DFT results

compound  symmetry  system  method  remark  IP [eV]
NbNaK2O4(100) surface  I-4  5.7 Å slab  hybrid DFT (HSE06)  -  5.68
Hf2ZrTiSe8  P2  sheet, 1 layer  rev-vdW-DF2  -  5.56
Zn3Hg2S2Te3(010) surface  Imm2  6.4 Å slab  DFT (r2SCAN)  -  4.91
Ga2In3AsSb4(100) surface  Imm2  4.4 Å slab  hybrid DFT (HSE06)  -  5.14
Sn2S3  -  sheet  TPSS  -  5.69
Nb2BaO6(100) surface  Pbam  12.1 Å slab  DFT (PBEsol)  -  5.92
Ti3ZrTe8  -  free-standing 2D crystal  hybrid DFT (HSE06)  doubtful  4.94
PbRaTeO6(11-20) surface  P312  8.3 Å slab  HSE12s  -  8.25
CuI  -  neutral I vacancy in a sheet, 36-atom cell  DFT (r2SCAN)  -  5.12
PrNaO2(001) surface  I41/amd  5.4 Å slab  r2SCAN+SOC  -  2.21
AlCsSe2(001) surface  C2/c  22.2 Å slab  WC  -  5.02
TiGeO4  -  film, in (100) orientation,, approximately 9 Å thick, indexed in the ordered unit cell, with Sn on the outermost Ti sites  hybrid DFT (HSE06)  -  7.57
In5N2PAs2(100) surface  Imm2  5.9 Å slab  hybrid DFT (HSE06)  -  5.32
AlAuS2(001) surface  C2/c  5.8 Å slab  HSE12s  -  6.60
AlMg2NaSe4(100) surface  I-42m  6.3 Å slab  hybrid DFT (HSE06)  -  6.02
Pb2Mg2Se3Te(010) surface  P1  10.4 Å slab  HISS+SOC  doubtful: the cell's symmetry or starting geometry may have kept it from a lower structure  5.34